Simulation summary

* tetragonal MgZn₂Se₃ (space group I4̄m2): AM05 (remark: doubtful: it includes the strain energy of another functional's geometry) formation energy -0.85 eV per atom
* Ba2Cl3Br (space group P-3m1): SevenNet-0 (machine-learned potential) formation energy -2.50 eV per atom
* tetragonal KLiSeO₄ (space group I4̄m2): PBEsol (remark: doubtful: a missing or small moment may come from starting with too little spin, or none) formation energy -0.77 eV per atom
* monoclinic Sc₆GeC (space group P2/m): MACE-MPA-0 (machine-learned potential) formation energy -0.21 eV per atom
* tetragonal TaMoN (space group P4/nmm): r2SCAN formation energy -0.89 eV per atom
* SrBi2S4 (space group R-3m): rev-vdW-DF2 formation energy -0.98 eV per atom
* orthorhombic Mo₃VTe₈ (space group Pmm2): LDA (remark: doubtful: it includes the strain energy of another functional's geometry) formation energy -0.28 eV per atom
* cubic Ag₃TeSe₄ (space group Pm3̄m), C2/m-type order, 50% pairs of dissimilar atoms: PET-OMAD-S (machine-learned potential) formation energy -0.02 eV per atom
* hexagonal Ni2In (space group P63/mmc): HSE06 (remark: doubtful: it includes the strain energy of another functional's geometry) formation energy -0.06 eV per atom
* SrIr3Ga2 (space group P6/mmm): LDA (remark: doubtful: it includes the strain energy of another functional's geometry) formation energy -0.44 eV per atom
* rhombohedral KIrF₆ (space group R3̄m): r2SCAN formation energy -2.10 eV per atom
* monoclinic BaTiS₄ (space group C2/c): PBEsol formation energy -1.35 eV per atom
* hexagonal WN (space group P6₃mc): PBEsol formation energy -0.22 eV per atom [measured: WN (phase not stated): formation enthalpy = -24 kJ/mol, or -0.124 eV/atom]
* tetragonal Au₄In (space group I4/m): HSE06 formation energy -0.12 eV per atom
* TiCuB (space group P-3m1): PBEsol formation energy -0.46 eV per atom
* rhombohedral CsCdP₃O₆ (space group R3): r2SCAN formation energy -1.87 eV per atom
* C4H4BI3N2 (space group P-1): PET-MAD-S 1.6+D3(BJ) (machine-learned potential) formation energy -0.15 eV per atom
* orthorhombic Ni₂PdAgIn₂ (space group Amm2): HSE06 (remark: doubtful: it includes the strain energy of another functional's geometry) formation energy -0.11 eV per atom
* tetragonal V₄Re₅ (space group I4/mmm): GAM (remark: doubtful: it includes the strain energy of another functional's geometry) formation energy -0.25 eV per atom
* rhombohedral Zr₅B₄ (space group R3̄m): PBEsol formation energy -0.39 eV per atom
* cubic BaLu₂O₄ (space group Fd3̄m): r2SCAN formation energy -3.57 eV per atom
* cubic Co₁₁Si₅ (space group Pm3̄m): r²SCAN+rVV10 formation energy -0.31 eV per atom
* tetragonal Ir₂PtGa₃ (space group P4/mmm): MS-PBEl (remark: doubtful: the cell isn't fully relaxed) formation energy -0.42 eV per atom
* MnAg10 (space group C2/m): PBEsol formation energy 0.07 eV per atom